When Ge$_5$Si in P3m1 ((11$\bar{2}$0)-plane biaxial strain: +0.75%) is calculated with PBE, the volume is 23.6 Å³/atom.

We ran PBE on Mo$_3$VP$_4$ in Pmm2 (under uniaxial strain of +1% in the [001] direction) and found that its volume is 14.4 Å³/atom.

We ran revPBE on ordered Ta$_{0.5}$Nb$_{0.5}$C in P$\bar{6}$m2 ((0001)-plane biaxial strain: +0.8%) and found that its volume is 13.5 Å³/atom.

When Cd4HgZnS6 in Cm (at 4 GPa) is calculated with SevenNet-0 (machine-learned potential), the volume is 23.8 Å³/atom.